pyrite-type ZnSe2 [Pa-3] by HSE06@PBE => computed band gap 1.63 eV
ordered In0.5Ga0.5S [R3m], sheet, 1L nanosheet by PBE+D3 (remark: doubtful: it includes the strain energy of another functional's geometry) => energy of formation -0.58 eV/atom
Bi3SbS2Te4 [Cm], sheet, 1 layer by r2SCAN+D4 => computed band gap 1.18 eV
B33 NiTi [Cmcm] by DFT-PBE => density of states within about 0.2 eV of the Fermi level 0.745 states/eV per atom, mean Fermi velocity 1.966 10⁵ m/s